## ThFe$_{3}$Co$_{2}$ (P6/mmm)
DFT (r2SCAN) results
mean energy of a set of vacancies: 1.94 eV

## KLaHf$_{2}$Au$_{4}$Ga$_{4}$ (P$\bar{6}$m2)
r2SCAN+rVV10 results
volume: 22 Å³ per atom

## CaThB$_{4}$C$_{2}$ (R$\bar{3}$m)
DFT (r2SCAN) results
volume: 12 Å³ per atom

## Hg$_{2}$Nb$_{2}$O$_{7}$ (100) surface (Ima2)
DFT (r2SCAN) results
surface energy: 1.0 J/m²